Computed values

r²SCAN run on HfTaN3 in Cmcm, no. 63, wavelength: 633, thickness: 10 finished: share of sunlight that a flat surface absorbs = 67 %, transmittance of daylight through a film 10 nm thick = 51 %, width of the hyperbolic range of photon energy = 0.00 eV, contrast of the reflectance between polarisations at 633 nm = 6 points